Calculated properties

crystal, system, method, remark, "P 2p3/2 core ionization energy (relative to the vacuum level of the surface with no adsorbate, calibrated using one experimental peak) [eV]"
bare 4H-SiC(11-20), "P atom (in PH2; bonded to 2 H, and to C of the surface) of reacted PH3 (split into PH2 (on C) and H (on Si)), adsorption density 0.93 nm⁻²", HSE06 ΔSCF on r2SCAN+rVV10 geometries, "its lab check passed, but had no case like this; other products may be lower", 136.65
α-cristobalite SiO2(101) with 4.9 single silanols per nm², "P atom (in C4H12N2P; bonded to 2 N, and to O of the surface) of the adsorbed product of the step O-H* + P(NMe2)3 → O-P(NMe2)2* + HNMe2, coverage 0.61 per nm²", PBEsol ΔSCF on r2SCAN+rVV10 geometries, "its lab check passed, but had no case like this; the product may have lower forms", 137.69